bare Al(111), ordered monolayer of the carboxylic acid C13H23F3O2 (R-COOH → RCOO* + ½ H2, R = 12,12,12-trifluorododecyl), 4.84 molecules per nm², 1 per cell by r²SCAN+rVV10 on rev-vdW-DF2 geometries (remark: not checked against measurements; a thicker slab binds a little more weakly) → grafting energy per molecule from the vapour onto the ungrafted surface (favourable when negative) -2.79 eV
adsorbate-free rutile-type GeO₂(110), ordered monolayer of the amine C12H27N (R-NH2 → RNH2*, R = dodecyl), 2-molecule cell, 3.74 molecules/nm² by r²SCAN+rVV10 on rev-vdW-DF2 geometries (remark: not checked against measurements; sensitive to the slab's thickness) → grafting energy per molecule from the vapour onto the ungrafted surface (favourable when negative) -2.62 eV
bare Ta(110), ordered monolayer of the carboxylic acid C13H10O2 (R-COOH → RCOO* + ½ H2, R = biphenyl-4-yl), 4.35 molecules per nm², 2 per cell by rev-vdW-DF2 (remark: not checked against measurements; a carboxylate has bent over, and binds through its carbon too) → grafting energy per molecule from the vapour onto the ungrafted surface (favourable when negative) -3.93 eV, energy change per unit area on reaction of the gas with the uncoated surface (negative if energy is released) -17.1 eV/nm²
clean hexagonal La₂O₃(0001) slab, ordered monolayer of the sulfonic acid C6H6O3S (R-SO3H → RSO3* + H*, R = phenyl, H* on a surface anion), 2-molecule cell, 4.99 molecules/nm² by optB88-vdW on rev-vdW-DF2 geometries (remark: not checked against measurements; includes a rearrangement of the surface) → grafting energy per molecule from the vapour onto the ungrafted surface (favourable when negative) -2.63 eV
bare (101̄0)-oriented AlN surface, ordered monolayer of the phosphonic acid C6H6F9O3P (R-PO(OH)2 → RPO3H* + H*, R = 1H,1H,2H,2H-perfluorohexyl, H* on a surface anion), 1-molecule cell, 2.16 molecules/nm² by BEEF-vdW on rev-vdW-DF2 geometries (remark: not checked against measurements; protons moved, so the layer isn't quite the equation's product) → grafting energy per molecule from the vapour onto the ungrafted surface (favourable when negative) -6.74 eV